rev-vdW-DF2//r²SCAN+rVV10 run on bare Mo(110) slab, reaction C6H13S* → C6H13* + S* at a full inhibitor layer of hexanethiol (bound by HexSH → C6H13S* + ½ H2; 5.9 per nm²), 1.54 nm² surface unit cell (remark: r2SCAN+rVV10 missed its lab check on layers' densities and losses; the products may lie far above their lowest places) finished: reaction energy with products adsorbed = 0.11 eV
rev-vdW-DF2//r²SCAN+rVV10 run on bare Pt(111) slab, reaction MoCl5 → MoCl4* + Cl* at a full inhibitor layer of butanethiol (bound by BuSH → C4H9S* + ½ H2; 5.4 per nm²), 1.67 nm² surface unit cell (remark: not checked against measurements; the inhibitors move aside, over an unknown barrier) finished: ΔE, separated reactants → adsorbed products = 1.16 eV
HSE06-D3(BJ)//r²SCAN+rVV10 run on amorphous Si3N4 with 4.3 NH2 and 4.3 NH per 100 Å² of surface, reaction N-H* + Ru(EtCp)2 → N-Ru(EtCp)* + EtCpH (Ru(EtCp)2 = bis(ethylcyclopentadienyl)ruthenium) at a full inhibitor layer of 1,2-ethanedithiol (bound by ethanedithiol + NH2* → C2H5S2* + NH3; 3.4 per nm²), less one molecule per cell,, 1.16 nm² surface unit cell (remark: not checked against measurements; its edge-sharing tetrahedra may be unusually reactive; one patch of a glass that a learned potential made; the reference layer relaxed to a lower form; the slab has a lower form) finished: ΔE, separated reactants → adsorbed products = 1.35 eV
ωB97M-V//r²SCAN+rVV10 run on amorphous SiO2 with 4.1 OH per nm², reaction O-H* + Hf(NMe2)4 → O-Hf(NMe2)3* + HNMe2 (Hf(NMe2)4 = tetrakis(dimethylamido)hafnium) at a full inhibitor layer of octylphosphonic acid (bound by OctPO3H2 + OH* → PC8H18O3* + H2O; 4.1 per nm²), less one molecule per cell,, 1.45 nm² cell (remark: not checked against measurements; one patch of a glass that a learned potential made; the reference layer relaxed to a lower form; the slab has a lower form) finished: ΔE, separated reactants → adsorbed products = -1.22 eV
rev-vdW-DF2//r²SCAN+rVV10 run on bare Cu(110) slab, reaction Ru(tmm)(CO)3 → Ru(tmm)(CO)2* + CO* (Ru(tmm)(CO)3 = tricarbonyl(trimethylenemethane)ruthenium) at a full inhibitor layer of aniline (bound by aniline → C6H6N* + ½ H2; 3.7 per nm²), less one molecule per cell,, 1.08 nm² surface unit cell (remark: not checked against measurements; the inhibitors move aside, over an unknown barrier) finished: ΔE, separated reactants → adsorbed products = -0.06 eV
optB88-vdW//r²SCAN+rVV10 run on bare TiN(100), reaction Mo(CO)6 → Mo(CO)5* + CO* at a full inhibitor layer of 3-hexyne (bound by hexyne → C6H9* + ½ H2; 2.8 per nm²), 1.78 nm² cell (remark: not checked against measurements; its electronic state is in doubt) finished: ΔE, separated reactants → adsorbed products = 0.04 eV
r²SCAN+rVV10 run on bare Ru(10-10) slab, reaction [C6H5N]H* + MoO2Cl2 → [C6H5N]MoOCl2(OH)* at a full inhibitor layer of aniline (bound by aniline → C6H6N* + ½ H2; 3.3 per nm²), 0.92 nm² surface unit cell (remark: not checked against measurements; r2SCAN+rVV10's magnetism here may be an artefact) finished: ΔE, separated reactants → adsorbed products = -1.14 eV
HSE06-D3(BJ)//r²SCAN+rVV10 run on amorphous HfO2 surface bearing 6.7 OH groups per nm², reaction Hf(NMe2)4 → HfC8H24N4(H)* (in which the surface's O-H bond parts, with what it took from the surface in brackets; Hf(NMe2)4 = tetrakis(dimethylamido)hafnium) at a full inhibitor layer of 1-hexyne (bound by BuCCH + OH* → C6H9* + H2O; 5.0 per nm²), less one molecule per cell,, 1.19 nm² surface unit cell (remark: not checked against measurements; one patch of a glass that a learned potential made) finished: ΔE, separated reactants → adsorbed products = -0.75 eV
RPBE//r²SCAN+rVV10 run on bare W(110), reaction C11H26NSi* + H2O → C11H27NSi + OH* at a full inhibitor layer of (dimethylamino)dimethyl(octyl)silane (bound by SiMe2(nOct)(NMe2) → SiC11H26N* + CH3*; 1.3 per nm²), 1.48 nm² cell (remark: r2SCAN+rVV10 missed its lab check on layers' densities and losses) finished: ΔE_rxn (separated reactants → separated products) = -1.11 eV, net reaction energy with reactants and products at infinite separation and the surface annealed = -1.09 eV
ωB97M-V//r²SCAN+rVV10 run on GaN(0001) surface terminated by OH on three quarters of the top Ga and by H2O on the remaining quarter, reaction O-H* + MoCl5 → O-MoCl4* + HCl, 1.05 nm² surface unit cell (remark: not checked against measurements; other bonds change too; the polar slab has an unscreened field; the slab has a lower form) finished: ΔE, separated reactants → adsorbed products = -1.27 eV, ΔE_rxn (separated reactants → separated products) = -1.09 eV, by-product desorption energy = 0.19 eV